| crystal | space group | case | functional | remark | result |
|---|---|---|---|---|---|
| monoclinic HfO2 | P21/c | S on O's site next to S on O's site, charge -1, spin 1/2, on the O site with 3 Hf at a mean 2.08 Å and the O site with 3 Hf at a mean 2.08 Å, about C1 symmetry, nucleus: S with 4 Hf at 2.43 to 2.89 Å and 4 O at 2.65 to 2.74 Å, part of the defect, 2.45 Å from the atom with the most spin | DD-PBE0 on HSE06 geometries | - | spin-up minus spin-down electron count in the atom's Voronoi cell 0.007 electrons |
| monoclinic ZrO<sub>2</sub> | - | substitutional Cl impurity at the O site adjacent to interstitial O, charge -2, spin 1/2, on the O site with 3 Zr at a mean 2.09 Å, about C1 symmetry, nucleus: Zr with 7 O at 2.05 to 2.28 Å, 5.63 Å from the atom with the most spin | PBEsol on HSE06 geometries | - | spin-up minus spin-down electron count in the atom's Voronoi cell 0.008 electrons |
| 4H-SiC | - | substitutional S impurity at the C site adjacent to a substitutional S impurity at the C site, 4H polytype, charge +1, spin 1/2, on the hexagonal site of C and the quasi-cubic site of C, about Cs symmetry, nucleus: C with 4 Si at 1.84 to 1.89 Å, 1.84 Å from the atom with the most spin | r²SCAN on HSE06 geometries | - | spin-up minus spin-down electron count in the atom's Voronoi cell 0.031 electrons |
| alpha-Al2O3 | R-3c | Os on Al's site, charge -2, spin 1/2, about C1 symmetry, nucleus: Os with 6 O at 2.08 to 2.39 Å, part of the defect and with the most spin | r²SCAN on HSE06 geometries | this charge is never the stable one | spin-up minus spin-down electron count in the atom's Voronoi cell 0.666 electrons |
| α-quartz SiO<sub>2</sub> | - | substitutional S impurity at the O site adjacent to a substitutional Zr impurity at the Si site, charge +3, spin 1/2, about C1 symmetry, nucleus: Si with 3 O at 1.59 Å and 1 S at 2.34 Å, 2.34 Å from the atom with the most spin | PBEsol on HSE06 geometries | - | spin-up minus spin-down electron count in the atom's Voronoi cell 0.002 electrons |
| cassiterite (SnO<sub>2</sub>) | - | substitutional Zn impurity at the Sn site adjacent to an interstitial H atom, charge 0, spin 1/2, about C1 symmetry, nucleus: Sn with 6 O at 2.01 to 2.15 Å, 2.15 Å from the atom with the most spin | DD-PBE0 on HSE06 geometries | - | spin-up minus spin-down electron count in the atom's Voronoi cell -0.006 electrons |
| HfZrO<sub>4</sub> | Pc, No. 7 | substitutional F impurity at the O site adjacent to a substitutional Ti impurity at the Hf site, polar orthorhombic phase, Hf and Zr in alternate (001) planes, charge -1, spin 1, on the O site with 2 Hf and 1 Zr at a mean 2.11 Å, about C1 symmetry, nucleus: Hf with 7 O at 2.06 to 2.22 Å, 3.38 Å from the atom with the most spin | HSE06 | - | spin-up minus spin-down electron count in the atom's Voronoi cell 0.007 electrons; atomic d spin population ρ<sub>d</sub> (PAW sphere) 0.006 electrons |
| Si | - | substitutional Ga adjacent to an interstitial Cr atom, charge 0, spin 5/2, about C3v symmetry, nucleus: Si with 4 Si at 2.32 to 2.35 Å, 4.82 Å from the atom with the most spin, mean of 3 alike | r²SCAN on HSE06 geometries | - | spin-up minus spin-down electron count in the atom's Voronoi cell 0.017 electrons |
| Ge | - | substitutional Ag, at the measured lattice, charge -2, spin 1/2, about Cs symmetry, nucleus: Ge with 4 Ge at 2.43 to 2.46 Å, 6.17 Å from the atom with the most spin | DD-PBE0 on HSE06 geometries | probably depends on the cell's size; sensitive to the k-mesh | spin-up minus spin-down electron count in the atom's Voronoi cell 0.013 electrons |
| zinc-blende GaP | F-43m | S on P's site next to a vacancy of Ga, charge 0, spin 1, about C3v symmetry, nucleus: Ga with 4 P at 2.36 to 2.38 Å, 2.36 Å from the atom with the most spin, mean of 6 alike | PBEsol on HSE06 geometries | - | spin-up minus spin-down electron count in the atom's Voronoi cell 0.021 electrons |